Simulation summary

RuMn2Al3 (space group P4/mmm) by MVS -> average DOS within approximately ±0.2 eV of the Fermi level 0.499 states/eV per atom, spin polarization P close to the Fermi level -12.69 %, maximum atom-resolved spin moment 3.155 Bohr magnetons
Nb2TiGeC4 (space group P3m1) by r2SCAN -> E_form 0.0 eV/atom
B4N2PAs (space group Pmm2) by HSE06+D3(BJ) -> calculated E_g (direct) 1.321 eV
C5H12O4 (space group I-4), at 8 GPa by MS2 -> calculated energy gap 5.9 eV